Calculated properties

We ran r2SCAN+rVV10 on a surface Si atom (bonded to 3 N, and to Cl of the adsorbate; 0.2 Å below the adsorbate-free surface's top heavy atom) beside reacted SiMe3Cl (split into C3H8Si (on N and Si), H (on N) and Cl (on Si)) on clean β-Si$_3$N$_4$(0001) slab (coverage = 0.67/nm2) (remark: the surface is metastable, as it has a lower form; other products may be lower) and found that its smallest bond length d(Si–N) is 1.72 Å, its Si-N bond length (max) is 1.78 Å and its Si–Cl(ads) bond length is 2.03 Å.